First-principles data

RbBeP (P63/mmc) by mBEEF → formation energy -0.49 eV/atom
LaPt3 (Pm-3m, #221) by RPA@r2SCAN → formation energy -0.82 eV/atom
Hg2Zn3Se2STe2 (P1, #1), P1 order with 59% unlike pairs by SCAN+rVV10 (remark: doubtful: it includes the strain energy of another functional's geometry) → formation energy -0.44 eV/atom
Li4NI (P4/nmm, #129) by r2SCAN+D3(BJ) → formation energy -0.58 eV/atom
Mg3S2Se (Cc, #9) by WC (remark: doubtful: it includes the strain energy of another functional's geometry) → formation energy -1.37 eV/atom
TaW2Pb (Ama2, #40) by vdW-DF-cx (remark: doubtful: it includes the strain energy of another functional's geometry) → formation energy 0.59 eV/atom
BSiSbN4 (R3, #146) by RPA@r2SCAN → formation energy -0.31 eV/atom
Pb4HgSe5 (R-3m) by hybrid DFT (HSE06) → formation energy -0.50 eV/atom
Mn5Ga3 (I4/mcm, #140) by DFT-PBEsol → formation energy 0.04 eV/atom
MgLiCuGeSTe3 (P1, #1) by DFT-PBEsol → formation energy -0.50 eV/atom
Mo2Ni7 (C2/m, #12) by DFT (r2SCAN) → formation energy 0.02 eV/atom
ScZr3Co8 (R3m, #160) by LAK (remark: doubtful: it includes the strain energy of another functional's geometry) → formation energy 0.11 eV/atom